Calculated properties

Calculations on Y2S2Se in C2/m with HSE03 (remark: doubtful: it includes the strain energy of another functional's geometry) yield an energy difference ΔE with respect to the Immm ordered configuration of 24.14 meV per atom.

With rigid-ion Morse (force field), we obtain for Ba2SrO3 in C2/m (atomic ordering with C2/m symmetry) an energy difference ΔE with respect to the Immm ordered configuration of -3.472 meV per atom.

Calculations on Cs3Au2I in C2/m (atomic ordering with C2/m symmetry) with HSE06 yield an energy difference ΔE with respect to the Immm ordered configuration of -0.552 meV per atom.

Calculations on MoWTl2O8 in Cmmm with PET-OMat-S (machine-learned potential) yield an energy difference ΔE with respect to the Immm ordered configuration of -2.887 meV per atom.

With r2SCAN, we obtain for VW3O8 in Pmmn (remark: doubtful: the cells may differ in a second way, such as a distortion that only some of them made, so their differences needn't come from the stated change) an energy difference ΔE with respect to the Immm ordered configuration of 3.308 meV per atom.

Calculations on In2GaSb3 in C2/c with HSE06 (remark: doubtful: it includes the strain energy of another functional's geometry) yield an energy difference ΔE with respect to the Immm ordered configuration of -1.593 meV per atom.

With SG4, we obtain for Al3Se2S in C2/c (remark: doubtful: it includes the strain energy of another functional's geometry) an energy difference ΔE with respect to the Immm ordered configuration of 0.913 meV per atom.

Calculations on HfSn2SiO8 in Pmm2 with HSE06 yield an energy difference ΔE with respect to the Immm ordered configuration of 20.30 meV per atom.

With SOGGA11, we obtain for lithium ruthenate (Li2RuO3) in C2/m (remark: doubtful: it includes the strain energy of another functional's geometry) an energy difference ΔE with respect to the Immm ordered configuration of -37.72 meV per atom.

With r2SCAN, we obtain for Sn2GeSe3 in C2/m (C2/m order) an energy difference ΔE with respect to the Immm ordered configuration of -3.625 meV per atom.

Calculations on MgNi2O3 in C2/c with optPBE-vdW (remark: not the ground state; doubtful: it includes the strain energy of another functional's geometry) yield an energy difference ΔE with respect to the Immm ordered configuration of 1.074 meV per atom.

Calculations on AgGe2Te3 in C2/m (atomic ordering with C2/m symmetry) with HSE06 (remark: doubtful: it includes the strain energy of another functional's geometry) yield an energy difference ΔE with respect to the Immm ordered configuration of -0.767 meV per atom.

Calculations on Ba2SrCaP2O in Cmcm with B1WC (remark: doubtful: it includes the strain energy of another functional's geometry) yield an energy difference ΔE with respect to the Immm ordered configuration of -8.544 meV per atom.

Calculations on CaMg2S3 in C2/c with optB88-vdW (remark: doubtful: it includes the strain energy of another functional's geometry) yield an energy difference ΔE with respect to the Immm ordered configuration of -1.545 meV per atom.

Calculations on Ba3SrAu2O in Cmme with r2SCAN (remark: doubtful: it includes the strain energy of another functional's geometry) yield an energy difference ΔE with respect to the Immm ordered configuration of -2.445 meV per atom.